Simulation summary

When the Ag-F pair (Ag on Cu's site and F on Cu's site) in Cu (Fm-3m) (108-site supercell, 3.02 Å apart, on lattice sites 3.57 Å apart, sharing 4 host neighbours) is calculated with r2SCAN (remark: this method missed its lab check on indium's pairs in Cu and Ag), the binding energy (positive for attraction) is 0.038 eV.